First-principles data

Co4 Cu3 K1 Mn2 O12 in P321; r2SCAN+U; density 5.05 g/cm³; energy above competing phases 19 meV/atom
Al1 Mn1 O16 Ta1 Ti5 in Cmm2; r2SCAN+U; density 5.10 g/cm³; energy above competing phases 24 meV/atom
Bi1 Mg1 Nb1 O6 in P-42_1m; DFT (r2SCAN); density 6.43 g/cm³; energy above competing phases 51 meV/atom; cohesive energy 5.19 eV/atom
Cu16CdZn7Si7PoTe32 in Cm; HSEsol; density 5.92 g/cm³; energy above competing phases 24 meV/atom
Ag1 Ca4 Cu5 in C2/m; DFT (r2SCAN); density 4.74 g/cm³; cohesive energy 3.19 eV/atom; states at Fermi level 0.48 per eV per atom
Sr4Ti3GeO12 in P4/mmm; DFT (r2SCAN); density 5.39 g/cm³; energy above competing phases 11 meV/atom; cohesive energy 6.17 eV/atom
Ag24 Al1 F48 Gd1 Rh6 in P-1; r2SCANh; density 6.41 g/cm³; energy above competing phases 13 meV/atom
Ba1 Li2 Mo3 Na2 O12 in I4_1/acd, nonmagnetic calculation; DFT (r2SCAN); density 3.99 g/cm³; cohesive energy 5.27 eV/atom
AlHfTaO6 in Pbcn; DFT (r2SCAN); density 8.24 g/cm³; energy above competing phases 33 meV/atom; cohesive energy 7.26 eV/atom
K1 N9 O2 Zr10 in P-3m1; DFT (r2SCAN); density 6.73 g/cm³; energy above competing phases 28 meV/atom; cohesive energy 6.91 eV/atom; states at Fermi level 0.22 per eV per atom
H3 Hf3 Pr7 Se15 in P6_3/m; DFT (r2SCAN); density 7.05 g/cm³; energy above competing phases 114 meV/atom
Cs2 Hf1 Te3 in Cmcm; DFT (r2SCAN); density 5.03 g/cm³; energy above competing phases -22 meV/atom; cohesive energy 3.68 eV/atom
Fe3 Ni1 P3 in Pnma; DFT (r2SCAN); density 6.45 g/cm³; energy above competing phases 74 meV/atom; cohesive energy 4.48 eV/atom; states at Fermi level 0.31 per eV per atom
Zr6In4C3H2 in P3m1; DFT (r2SCAN); density 6.91 g/cm³; energy above competing phases 45 meV/atom; cohesive energy 5.46 eV/atom; states at Fermi level 0.40 per eV per atom
In11 O48 Pd1 W12 in Cm; r2SCAN+U; density 8.28 g/cm³; energy above competing phases 43 meV/atom
ThAgSbO in P4/nmm; DFT (r2SCAN); density 9.65 g/cm³; energy above competing phases 24 meV/atom; cohesive energy 5.45 eV/atom; states at Fermi level 0.01 per eV per atom